compound	space group	theory	atomic volume [Å³/atom]
BeLiBN₂	No. 156	r²SCAN	6.7